Calculated properties

Sr2CaMg6N6 (P-31m) by HSE06 (remark: doubtful: it includes the strain energy of another functional's geometry) → mixing enthalpy with respect to P-3m1 SrMg2N2 and P-3m1 CaMg2N2 8.028 meV/atom